DFT results

An In atom (neighbours O at 2.02, 2.07, 2.12, 2.19 and 2.35 Å; nearest metal Zn at 3.11 Å; 3.92 Å from the defect) at an O vacancy (charge +1; the missing O was bonded to 1 In, 2 Ga and 1 Zn; nearest metals Ga at 1.9 Å, Ga at 2.1 Å, In at 2.3 Å, Zn at 2.5 Å and Ga at 2.9 Å) in a-InGaZnO$_4$ (low density, 4.75 g/cc) was studied in DFT-r2SCAN (remark: a learned potential made the glass; this form is never the stable one in HSE06), where its s-orbital spin population in the atom's PAW sphere equals 0.005 electrons, its p component of the local spin magnetization in the PAW sphere equals 0.001 electrons and its d-orbital spin population in the atom's PAW sphere equals 0.000 electrons.